Formula  Symmetry  Functional  Wavenumber of the highest-lying longitudinal polar phonon [cm-1]
CuInO₅P  Pnma  r²SCAN and HSE06  1184
BeZnTe₂  I4̄2d  r²SCAN and r²SCAN+rVV10  465
WNiDyNaO₆  P2₁  r²SCAN+U and HSE06  892
VCaSi₂O₆  C2/c  r²SCAN+U and HSE06  1138
Zn₃MgS₄  P4̄3m  r2SCAN meta-GGA  396
MoAlLaO₆  P312  r2SCAN meta-GGA  786
ScFe₂F₉  P3̄m1  r²SCAN+U and HSE06  692
AlZn₂AgS₄  I4̄2m  r2SCAN meta-GGA  483